Simulation summary

1. Mg2CdZn3O6 [P3m1], +3% biaxial strain in the (0001) plane: PBE volume 13 Å³/atom
2. AlO6ScY2 [P-6m2]: PBEsol electron effective mass 0.88 m_e